{"compound": "aluminum orthoniobate (AlNbO4)", "space_group": "#18", "system": "(010) surface, 4.9 Å thick film", "method": "TASK", "EA [eV]": 2.94}
{"compound": "BaScAuS3", "space_group": "P21/m", "system": "(010) surface, 9.8 Å film", "method": "N12", "EA [eV]": 3.65}
{"compound": "In4NP2As(010)", "space_group": "#8", "system": "6.0 Å thick film", "method": "HSE06", "EA [eV]": 4.17}
{"compound": "HgZnSSe(11-20)", "space_group": "#160", "system": "8.1 Å thick film", "method": "LDA", "EA [eV]": 4.76}
{"compound": "NaMgCuF6", "space_group": "P312", "system": "(11-20) surface, 7.7 Å film", "method": "PBEsol", "EA [eV]": 7.52}
{"compound": "GaAl2N3(10-10)", "space_group": "#157", "system": "9.4 Å thick film", "method": "EV93", "EA [eV]": 2.57}
{"compound": "Lu2ZrO5(001)", "space_group": "#63", "system": "5.4 Å thick film", "method": "HISS+SOC", "EA [eV]": 1.16}
{"compound": "La2NiZnO6", "space_group": "R-3", "system": "(11-20) surface, 8.2 Å film", "method": "PBEsol", "EA [eV]": 5.64}
{"compound": "K2TiBr4I2(001)", "space_group": "#12", "system": "18.7 Å thick film", "method": "rev-vdW-DF2", "EA [eV]": 4.86}
{"compound": "KGeF2Cl(010)", "space_group": "#11", "system": "11.7 Å thick film", "method": "r2SCAN", "EA [eV]": 2.29}
{"compound": "Al2SiS", "space_group": "I-42d", "system": "(110) surface, 3.9 Å film", "method": "r²SCAN+D4", "EA [eV]": 3.70}
{"compound": "MgMnBi2S4Cl2(010)", "space_group": "#12", "system": "3.8 Å thick film", "method": "r2SCAN", "remark": "not the ground state", "EA [eV]": 3.93}